Calculated properties

Q: What does PET-OMAD-S (machine-learned potential) give for LaYLu2O6 in Pm (+1% uniaxial strain along [100])?
A: The volume is 14 Å³ per atom.

Task: estimate the PET-OMat-S (machine-learned potential) result for Cs$_{2}$GeSnI$_{6}$ in No. 83.
Answer: volume 46 Å³ per atom

Task: estimate the MACE-MPA-0+D3(BJ) (machine-learned potential) result for tetragonal InGaAl2N4 in P-42m (at p = 5 GPa).
Answer: volume 12 Å³ per atom

Q: What does GGA-PBEsol give for PtAu in No. 166?
A: The volume is 16 Å³ per atom.